First-principles data

Ba2Pd3O8 (R-3m)
functional: HSE06 hybrid DFT
theoretical smallest direct gap: 2.04 eV
theoretical electronic band gap Eg with SOC included: 1.92 eV

NiBaO₃ (P6₃cm, no. 185), temperature: 300
functional: HSE06 hybrid DFT
κL along the highest-κL direction (BTE, HSE06, 300 K): 35.34 W/(m K)
direction-averaged LTC in the isotopically pure limit at 300 K (phonon BTE at the HSE06 level): 15.94 W/(m K)
τ_4ph⁻¹/τ_tot⁻¹ for heat-carrying phonons at T = 300 K (HSE06, Boltzmann equation): 7.9 %
phonon mean free path at which the normalized cumulative κL reaches 0.5 (BTE with HSE06, T = 300 K): 16.9 nm
κL,c (300 K, BTE, HSE06): 35.34 W/(m K)

MgSnN2 (I-42d), temperature: 300
functional: Boltzmann equation in PET-MAD, on a structure that the potential relaxed and DFT didn't
directionally averaged lattice contribution to the thermal conductivity at 300 K (MLFF + BTE): 49.12 W/(m K)
κL along the highest-κL direction (BTE, MLIP, 300 K): 53.17 W/(m K)
κL along the lowest-κ direction at 300 K (MLIP, BTE): 47.09 W/(m K)
ratio of maximum to minimum directional lattice thermal conductivity at 300 K from the Boltzmann transport equation with a machine learning interatomic potential: 1.13
isotropic average of κl at 300 K in the absence of isotopic disorder (MLFF-based Boltzmann transport calculation): 55.07 W/(m K)
average phonon broadening relative to mode frequency at 300 K from the BTE with a machine-learning force field: 0.34 %

Bi₂Rb₆O (R-3, no. 148)
functional: HSE06 hybrid DFT
theoretical smallest direct gap: 0.62 eV

In4Te2S (R-3m)
functional: r2SCAN+rVV10
calculated density: 6.41 g/cm³
E_hull (compound itself excluded from the hull): 76 meV per atom
cohesive energy per atom: 3.04 eV per atom
density of states at the Fermi level: 0.48 per eV per atom

InLi₃P₂ (P4₂/nmc, no. 137)
functional: HSE06 hybrid DFT
net magnetic moment μ: 0.0 μ_B/atom

LaTe₃S (P4/nmm, no. 129)
functional: r2SCAN+rVV10
net magnetic moment μ: 0.0 μ_B/atom

ThY₃N₄ (Pm-3m, no. 221)
functional: r2SCAN meta-GGA
calculated density: 7.47 g/cm³
E_hull (compound itself excluded from the hull): 13 meV per atom
cohesive energy per atom: 6.58 eV per atom
density of states at the Fermi level: 0.17 per eV per atom

Ag₆GeO₈S (I4₁/amd, no. 141)
functional: r2SCAN meta-GGA
net magnetic moment μ: 0.0 μ_B/atom

Ra3AlN3 (P63/m)
functional: HSE06 hybrid DFT
theoretical band gap: 0.5 eV

RuSn₃BeF₄ (P-43m, no. 215)
functional: r2SCAN+rVV10
net magnetic moment μ: 0.0 μ_B/atom

Zn₂SbAs (Pca2₁, no. 29)
functional: r2SCAN meta-GGA
calculated density: 6.22 g/cm³
E_hull (compound itself excluded from the hull): 46 meV per atom
cohesive energy per atom: 2.22 eV per atom